Calculated properties

rev-vdW-DF2 with spin-orbit coupling gives a 6-layer WSe2 multilayer with the stacking sequence AbA CaC AbA CaC AbA BcB (stacking listed bottom to top, anions in uppercase) (remark: not checked against measurements) a share of the valence band maximum on layer 6 from the bottom of 99 %, a conduction band minimum relative to the vacuum above (at 0.56 of the way from Γ to K) of -4.213 eV, a share of the conduction band minimum on layer 1 from the bottom of 7 %, a share of the conduction band minimum on layer 2 from the bottom of 22 %, a share of the conduction band minimum on layer 3 from the bottom of 24 % and a share of the conduction band minimum on layer 4 from the bottom of 30 %. DFT-r2SCAN predicts that an O atom (of a hydroxyl; neighbours In at 2.17 Å (which has 6 O), Ga at 2.28 Å (6 O), In at 2.35 Å (5 O); H at 0.979 Å; 0.98 Å from the defect) at interstitial H (charge -1; as a hydroxyl; nearest metals In at 2.5 Å, In at 2.7 Å, In at 2.8 Å, Ga at 2.8 Å and Ga at 2.9 Å) in a-InGaZnO (In:Ga:Zn = 10:1:1) (remark: such values missed their lab check; a learned potential made the glass; it may ionize in a larger cell; metals trap two of the electrons, and in HSE06 such forms are almost never as stable as charge +1) has a quadrupole coupling C_Q of ¹⁷O of -5.36 MHz and a field-gradient asymmetry η of 0.76. HSE06 on r²SCAN geometries gives an In atom (bonded to 6 O at 2.09 to 2.24 Å) in amorphous In-Ga-O with In:Ga = 3:1 (quenched structure 8, no defects) (remark: such values missed their lab check, which had only other elements; a learned potential made the glass) a quadrupole coupling C_Q of ¹¹⁵In of -171 MHz. r²SCAN-D4/SMD//B3LYP-D4 gives the aqueous cleavage of the Si-O bond of Si(OH)3-OGe(OH)3 (a cluster model of SiGe's oxide) by F⁻ with NH4⁺ (3 further explicit waters, etchant at 1 mol/L, its parts already together, associative path) (remark: this method missed its lab check) a Gibbs energy barrier at 25 °C (largest rise from the reactants or any minimum reached first) of 40.3 kJ/mol and a log10 of the Eyring rate per bond in s⁻¹ (25 °C, 1 mol/L of preassociated etchant) of 5.7. optB88-vdW//rev-vdW-DF2 predicts that the reaction Al(CH3CH(CH2)CH3)3Cl* + Ni(tmeda)Cl* → Ni(CH3CH(CH2)CH3)(tmeda)Cl* + Al(CH3CH(CH2)CH3)2Cl* on Al-terminated NiAl(100) (tmeda: tetramethylethylenediamine) (remark: the same calculation in rev-vdW-DF2 missed its lab check; close to its periodic image, so may depend on the cell's size; only an estimate, as no saddle converged) has an activation barrier from the separately adsorbed reactants of 2.71 eV. RPBE//rev-vdW-DF2 predicts that HCl* + O* → OH* + Cl* on Ni(111) (remark: not checked against measurements) has a reaction energy (each species adsorbed separately) of -1.23 eV. DFT-HSE06 gives an O vacancy with added H near the interface of orthorhombic Hf0.5Zr0.5O2(100) on amorphous SiO2 (1.8 Å beyond interface 2, inside orthorhombic Hf0.5Zr0.5O2) (remark: one site in one model; the passivant doesn't stay bonded at the defect; its depth differs with its charge; not checked against measurements) a binding energy (positive if bound) relative to interstitial H 6.2 Å into the orthorhombic Hf0.5Zr0.5O2 (Fermi level at the VBM of orthorhombic Hf0.5Zr0.5O2) of 0.90 eV and a binding energy (positive if bound) relative to interstitial H 6.2 Å into the orthorhombic Hf0.5Zr0.5O2 (Fermi level at mid-gap of orthorhombic Hf0.5Zr0.5O2) of 0.90 eV. DFT-PBEsol predicts that wurtzite AlN with Zn on 12.5% of the cation sites and Sn on 12.5% of the cation sites (stress-free, one quasi-random Al36Zn6Sn6N48 cell, uniform polarization reversal through the layered hexagonal structure) (remark: not checked against measurements) has a switching barrier of 244.5 meV per formula unit, an energy of the reversed state relative to the start, with the dopants left in place of -6.3 meV per formula unit and a spontaneous polarization (half the charge switched along c) of 129.8 μC/cm². DFT-HSE06 predicts that oxygen vacancy (V_O) in the vicinity of the SiO2/Si(001) interface (d = 3.1 Å from interface 2 into a-SiO2, local coordination 2 × Si) (remark: one site in one model; one charge is only metastable; the carrier is trapped on other atoms nearby; its rebonding leaves an atom further out short of a bond; the defect moves or rebonds away from this site; not converged with the cell's size; this method missed its lab check) has a transition level above valence band of Si (+2/+1) of -0.45 eV, a transition level below conduction band of Si (+2/+1) of 1.58 eV, a transition level above valence band of amorphous SiO2 (+2/+1) of 3.35 eV and a transition level below conduction band of amorphous SiO2 (+2/+1) of 4.12 eV. r²SCAN ΔSCF gives an O atom (neighbours Zn at 1.88 Å (which has 3 O), In at 2.06 Å (4 O), In at 2.12 Å (5 O); 2.43 Å from the defect) at an O vacancy (charge +2; the missing O was bonded to 3 In and 1 Ga; nearest metals In at 2.4 Å, In at 2.5 Å, Ga at 2.6 Å, In at 2.8 Å and Zn at 3.4 Å) in amorphous In-Ga-Zn oxide (In:Ga:Zn = 5:1:6) (remark: not checked against measurements; a learned potential made the glass; without the cell's charged background, about 0.2 eV higher per unit of positive charge) a core-level O 1s binding-energy shift (relative to its element's mean in the defect-free film) of 0.27 eV. DFT-r2SCAN gives dissolved Rh in Ti5Si3 (P63/mcm) (rich limits set by the pure elements or spontaneous vacancies, ignoring other compounds) (remark: this method missed its lab check) an equilibrium activation energy of diffusion by Ti vacancies, from its most stable site (Ti-rich) of 6.41 eV and an equilibrium activation energy of diffusion by Ti vacancies, from its most stable site (Si-rich) of 4.14 eV. ωB97M-V//ωB97X-D3(BJ) gives the gas-phase dissociative electron attachment e⁻ + SeCl(NEt2) → Se(NEt2)⁻ + Cl (remark: not checked against measurements) a thermochemical threshold energy at 0 K of 1.07 eV. rev-vdW-DF2 gives SiCl2F2 adsorbed on Si-terminated ZrSi2(021) (axes c < a < b) a zero-point energy change on adsorption of 0.02 eV, a net Bader charge on the adsorbate of -0.05 e, a work function change on adsorption (one adsorbate per 0.92 nm²) of 0.08 eV and a highest harmonic wavenumber of the adsorbate of 946 cm-1. BEEF-vdW on rev-vdW-DF2 geometries gives an ordered monolayer of the phosphonic acid C11H23O3P (R-PO(OH)2 → RPO3H* + H*, R = undec-10-enyl, H* on a surface anion) on unpassivated (110) face of rutile-structured SnO2 (remark: not checked against measurements; sensitive to the slab's thickness; a small difference, which magnifies errors; at one density or more, a proton has passed between the heads, so the equation gives their average form; at one density or more, protons moved, so the layer isn't quite the equation's product) a reaction energy per added molecule (on going from 2.33 to 3.11 per nm², negative if favourable) of -2.4 eV. RPBE on rescaled r²SCAN geometries gives a freestanding NW (wire axis ∥ [110], D = 1.2 nm) of rhodium aluminide (Pm-3m) (36 atoms per unit cell, composition Al18Rh18) a largest atomic magnetic moment of 0.06 μB, a lowest atomic magnetic moment (negative if opposed to the largest) of 0.00 μB and a net sum of the atomic magnetic moments (per 36-atom cell) of 0.33 μB. r²SCAN with a full core hole predicts that an O atom (neighbours Zn at 1.98 Å (which has 4 O), Zn at 1.99 Å (4 O), Zn at 2.02 Å (4 O), In at 2.07 Å (5 O)) in low-density amorphous InGaZnO4 (4.75 g/cm³) (defect-free, melt-quenched sample 5, broadened by 1 eV, energy scale aligned to the experimental peak of ZnO) (remark: such values missed their lab check; a learned potential made the glass) has an onset of the O K-edge absorption (where the cross-section reaches 0.25 Mb) of 532.14 eV, a centroid of the O K-edge absorption (over 528 to 548 eV) of 538.52 eV, a peak energy of the O K-edge absorption (1st of 2 peaks) of 534.2 eV and a peak energy of the O K-edge absorption (2nd of 2 peaks) of 541.7 eV. binary-encounter-Bethe (BEB) theory on G0W0 levels//ωB97X-D3(BJ) predicts that gaseous PhPO3H2 (name: phenylphosphonic acid) (remark: this method missed its lab check) has a peak total electron-impact ionization cross section of 21.6 Å². DFT-r2SCAN predicts that Be on B's site in h-BN (P63/mmc) (net spin 1 μB at charge 0 and 0 μB at charge -1) (remark: this method missed its lab check) has a transition level above valence band (0/-1) of 0.45 eV and a transition level below conduction band (0/-1) of 4.34 eV. Measurements on BN (cubic (zincblende), F-43m) find a defect level above the valence band of 0.23 eV (single crystal, for Be, acceptor, activation energy from electrical properties). DD-r²SCAN predicts that As on O's site in wurtzite ZnO (P63mc) (net spin 0 μB at charge +3 and 1 μB at charge +2) (remark: it has rearranged away from the named sites; the same atoms are lower as another defect; one charge is never the lowest (negative U)) has a transition level above valence band (+3/+2) of 1.63 eV and a transition level below conduction band (+3/+2) of 1.72 eV. r²SCAN+rVV10 predicts that Sc adatom on a free-standing 1T-HfSe2 monolayer containing a single top-layer Se vacancy (in its adsorbed configuration, reached from the upper face) (remark: this method missed its lab check) has a height above the sheet's mid-plane of 2.33 Å. DFT-r2SCAN predicts that diffusion of the pair of substitutional S and a vacancy on Si sites along the (011) twin boundary in MnP-type NiSi (remark: not checked against measurements) has a migration barrier (along [100]) of 1.45 eV, a migration barrier (along [01-1]) of 1.51 eV, a migration barrier in the easiest direction minus the bulk's of -0.02 eV and a migration barrier in the easiest direction minus the bulk's, plus the segregation energy of -0.30 eV. r²SCAN+rVV10 predicts that the band of the Si-Si stretch of SiH bonded to two Cl and Si (mixed with the motion of the slab's own bonds; symmetric Si-Cl stretch of Cl bonded to Si; one mode per cell) at the reacting site after the step SiHCl3(g) → SiHCl2* + Cl* (at the two atoms of one dimer (bare Si and bare Si)) on Cl/Si(001)-(2×1) (fully covered apart from the reacting sites) (2.4 nm² per periodic cell) (remark: the product may have lower forms) has a mean length of the stretching bonds of 2.364 Å and a Cartesian force constant between the bond's two atoms (along the bond) of 8.1 eV/Å². rev-vdW-DF2 predicts that IrCl(CO)3* → IrCl(CO)2* + CO* on NH-precovered Ir(111) (5.8 NH/nm²) (slab cell with a surface area of 1.03 nm²) (remark: this method missed its lab check on clean surfaces' barriers; the layer rearranges into a higher form than its reference, and a lower one may exist) has an energy of the transition state relative to the gas-phase reactant of -2.51 eV and an energy of the transition state less that on the clean surface, both relative to the gas of 0.80 eV. DFT-HSE06 gives vanadium replacing In in bixbyite indium sesquioxide (charge 0, spin 1, on the In site with 6 O at a mean 2.19 Å, about C2 symmetry, nucleus: O with 1 V at 2.07 Å and 3 In at 2.17 to 2.25 Å, 2.07 Å from the atom with the most spin, mean of 2 alike) an isotropic ¹⁷O hyperfine coupling a of 2.17 MHz, an axial ¹⁷O hyperfine coupling b (A∥ = a + 2b) of 1.09 MHz, a quadrupole coupling eQVzz/h of ¹⁷O of 1.87 MHz, a field-gradient asymmetry η of 0.47, a net spin on the atom (in its Voronoi cell) of 0.007 electrons and a net s spin on the atom (in its PAW sphere) of -0.001 electrons.